At the r2SCAN+rVV10 on rev-vdW-DF2 geometries level, an ordered monolayer of the alcohol C10H5F17O (R-OH → RO* + H*, R = 1H,1H,2H,2H-perfluorodecyl, H* on a surface anion) on bare anatase TiO2(101) slab (3.45 molecules/nm², 2 per cell) (remark: this kind of calculation missed its lab check; such changes were mostly too negative; protons moved, so the layer isn't quite the equation's product) shows a WF shift vs. uncoated substrate (flat-band vacuum-level step) of -0.84 eV. At the optB88-vdW on rev-vdW-DF2 geometries level, an ordered monolayer of the carboxylic acid C11H5F17O2 (R-COOH → RCOO* + H*, R = 1H,1H,2H,2H-perfluorodecyl, H* on a surface anion) on clean (100) facet of MgO (2.84 molecules/nm², 1 per cell) (remark: this kind of calculation missed its lab check; such changes were mostly too negative) shows a WF shift vs. uncoated substrate (flat-band vacuum-level step) of 2.11 eV. According to optB88-vdW on rev-vdW-DF2 geometries, an ordered monolayer of the thiol C6H5F9S (R-SH → RS* + ½ H2, R = 1H,1H,2H,2H-perfluorohexyl) on pristine (111) facet of Au (2.29 molecules/nm², 1 per cell) (remark: this kind of calculation missed its lab check; without the metal adatoms that real thiolates bind; such changes were mostly too negative; noisy by about 0.05 eV; without the herringbone reconstruction) has a coating-induced work function change of -0.23 eV. At the optB88-vdW on rev-vdW-DF2 geometries level, an ordered monolayer of the alcohol C18H38O (R-OH → RO* + H*, R = octadecyl, H* on a surface anion) on unmodified ZrO2(001) in the monoclinic phase (2.48 molecules/nm², 2 per cell) (remark: this kind of calculation missed its lab check; such changes were mostly too negative; the surface may rebuild to a lower form) shows a WF shift vs. uncoated substrate (flat-band vacuum-level step) of -1.13 eV. According to BEEF-vdW on rev-vdW-DF2 geometries, an ordered monolayer of the thiol C18H38S (R-SH → RS* + ½ H2, R = octadecyl) on pristine (110) facet of Ta (5.21 molecules/nm², 2 per cell) (remark: this kind of calculation missed its lab check; such changes were mostly too negative) has a coating-induced work function change of -2.53 eV. According to optB88-vdW on rev-vdW-DF2 geometries, an ordered monolayer of the aminosilane C16H37NSi (O-H* + R-SiMe2(NMe2) → O-SiMe2R* + HNMe2, R = dodecyl) on hydroxylated rutile SnO2(110), with 4.7 terminal OH and 4.7 bridging OH per nm² (2.33 molecules/nm², 1 per cell) (remark: this kind of calculation missed its lab check; sensitive to the slab's thickness; such changes were mostly too negative) has a WF shift vs. uncoated substrate (flat-band vacuum-level step) of -0.16 eV. According to optB88-vdW on rev-vdW-DF2 geometries, an ordered monolayer of the carboxylic acid C12H24O2 (R-COOH → RCOO* + H*, R = undecyl, H* on a surface anion) on bare wurtzite ZnO(10-10) (4.47 molecules per nm², 3 per cell) (remark: this kind of calculation missed its lab check; such changes were mostly too negative) has a WF shift vs. uncoated substrate (flat-band vacuum-level step) of -0.58 eV. According to optB88-vdW on rev-vdW-DF2 geometries, an ordered monolayer of the amine C6H7N (R-NH2 → RNH2*, R = phenyl) on pristine (111) facet of Pd (5.09 molecules/nm², 2 per cell) (remark: this kind of calculation missed its lab check; r2SCAN+rVV10's magnetism here may be an artefact; such changes were mostly too negative; noisy by about 0.05 eV; not every molecule is bonded to the surface; without spin, though the layer may be magnetic) has a coating-induced work function change of -1.79 eV. At the r2SCAN+rVV10 on rev-vdW-DF2 geometries level, an ordered monolayer of the amine C10H6F17N (R-NH2 → RNH2*, R = 1H,1H,2H,2H-perfluorodecyl) on uncovered (110) surface of GeO2 with the rutile structure (2.8 molecules/nm², 1 per cell) (remark: this kind of calculation missed its lab check; sensitive to the slab's thickness; such changes were mostly too negative) shows a WF shift vs. uncoated substrate (flat-band vacuum-level step) of -1.42 eV. At the optB88-vdW on rev-vdW-DF2 geometries level, an ordered monolayer of the thiol C18H38S (R-SH → RS* + ½ H2, R = octadecyl) on clean (110) facet of NiAl (4.33 molecules/nm², 1 per cell) (remark: this kind of calculation missed its lab check; such changes were mostly too negative; noisy by about 0.05 eV) shows a coating-induced work function change of -1.62 eV. At the BEEF-vdW on rev-vdW-DF2 geometries level, an ordered monolayer of the carboxylic acid C8H8O2 (R-COOH → RCOO* + ½ H2, R = benzyl) on bare Co(0001) (3.17 molecules per nm², 1 per cell) (remark: this kind of calculation missed its lab check; such changes were mostly too negative) shows a coating-induced work function change of -1.04 eV. According to r2SCAN+rVV10 on rev-vdW-DF2 geometries, an ordered monolayer of the carboxylic acid C7H5F9O2 (R-COOH → RCOO* + ½ H2, R = 1H,1H,2H,2H-perfluorohexyl) on pristine (111) facet of Ag (2.32 molecules/nm², 1 per cell) (remark: this kind of calculation missed its lab check; such changes were mostly too negative) has a coating-induced work function change of -0.42 eV. According to rev-vdW-DF2, an ordered monolayer of the phosphonic acid C11H26NO3P (R-PO(OH)2 → RPO3H* + ½ H2, R = 11-aminoundecyl) on pristine (111) facet of Pt (4.28 molecules/nm², 2 per cell) (remark: this kind of calculation missed its lab check; such changes were mostly too negative) has a coating-induced work function change of -2.88 eV. According to rev-vdW-DF2, an ordered monolayer of the amine C8H19N (R-NH2 → RNH2*, R = octyl) on uncovered (0001) surface of the hexagonal phase of La2O3 (4.99 molecules/nm², 2 per cell) (remark: this kind of calculation missed its lab check; such changes were mostly too negative) has a WF shift vs. uncoated substrate (flat-band vacuum-level step) of -1.42 eV. According to rev-vdW-DF2, an ordered monolayer of the aminosilane C16H37NSi (O-H* + R-SiMe2(NMe2) → O-SiMe2R* + HNMe2, R = dodecyl) on Si(111), with one OH on each top Si atom (3.13 molecules/nm², 2 per cell) (remark: this kind of calculation missed its lab check; such changes were mostly too negative; includes a rearrangement of the surface) has a WF shift vs. uncoated substrate (flat-band vacuum-level step) of -0.34 eV. At the BEEF-vdW on rev-vdW-DF2 geometries level, an ordered monolayer of the carboxylic acid C7H6O2 (R-COOH → RCOO* + ½ H2, R = phenyl) on clean (100) facet of ZrN (4.77 molecules/nm², 2 per cell) (remark: this kind of calculation missed its lab check; such changes were mostly too negative) shows a coating-induced work function change of -0.15 eV. According to BEEF-vdW on rev-vdW-DF2 geometries, an ordered monolayer of the phosphonic acid C6H7O3P (R-PO(OH)2 → RPO3H* + ½ H2, R = phenyl) on pristine (110) facet of Cu (3.19 molecules/nm², 2 per cell) (remark: this kind of calculation missed its lab check; such changes were mostly too negative; a thicker slab binds a little more weakly) has a coating-induced work function change of -1.04 eV. At the optB88-vdW on rev-vdW-DF2 geometries level, an ordered monolayer of the carboxylic acid C5H10O2 (R-COOH → RCOO* + H*, R = butyl, H* on a surface anion) on bare Ga2O3(010) in its β phase (1.46 molecules/nm², 1 per cell) (remark: this kind of calculation missed its lab check; such changes were mostly too negative) shows a WF shift vs. uncoated substrate (flat-band vacuum-level step) of -1.38 eV. At the BEEF-vdW on rev-vdW-DF2 geometries level, an ordered monolayer of the thiol C11H24S (R-SH → RS* + H*, R = undecyl, H* on a surface anion) on clean (10-10) facet of AlN (4.32 molecules/nm², 2 per cell) (remark: this kind of calculation missed its lab check; such changes were mostly too negative) shows a WF shift vs. uncoated substrate (flat-band vacuum-level step) of -0.34 eV. At the r2SCAN+rVV10 on rev-vdW-DF2 geometries level, an ordered monolayer of the thiol C18H38S (R-SH → RS* + H*, R = octadecyl, H* on a surface anion) on bare tetragonal SrTiO3(001), SrO-ended (4.95 molecules/nm², 3 per cell) (remark: this kind of calculation missed its lab check; such changes were mostly too negative; protons moved, so the layer isn't quite the equation's product) shows a WF shift vs. uncoated substrate (flat-band vacuum-level step) of 2.05 eV. At the r2SCAN+rVV10 on rev-vdW-DF2 geometries level, an ordered monolayer of the carboxylic acid C7HF5O2 (R-COOH → RCOO* + H*, R = pentafluorophenyl, H* on a surface anion) on clean (111) facet of Cu2O (3.23 molecules/nm², 2 per cell) (remark: this kind of calculation missed its lab check; such changes were mostly too negative; a non-stoichiometric surface may be more stable; includes a rearrangement of the surface) shows a WF shift vs. uncoated substrate (flat-band vacuum-level step) of 0.66 eV. According to r2SCAN+rVV10 on rev-vdW-DF2 geometries, an ordered monolayer of the amine C12H27N (R-NH2 → RNH2*, R = dodecyl) on clean (10-10) facet of GaN (2.43 molecules/nm², 2 per cell) (remark: this kind of calculation missed its lab check; such changes were mostly too negative; protons moved, so the layer isn't quite the equation's product) has a WF shift vs. uncoated substrate (flat-band vacuum-level step) of -0.85 eV. At the BEEF-vdW on rev-vdW-DF2 geometries level, an ordered monolayer of the phosphonic acid C10H6F17O3P (R-PO(OH)2 → RPO3H* + ½ H2, R = 1H,1H,2H,2H-perfluorodecyl) on pristine (0001) facet of Re (3.81 molecules/nm², 1 per cell) (remark: this kind of calculation missed its lab check; such changes were mostly too negative) shows a coating-induced work function change of -0.32 eV. At the BEEF-vdW on rev-vdW-DF2 geometries level, an ordered monolayer of the carboxylic acid C13H26O2 (R-COOH → RCOO* + ½ H2, R = dodecyl) on bare Mo2N(001) in its β phase (5.54 molecules/nm², 1 per cell) (remark: this kind of calculation missed its lab check; r2SCAN+rVV10's magnetism here may be an artefact; such changes were mostly too negative) shows a coating-induced work function change of -0.80 eV.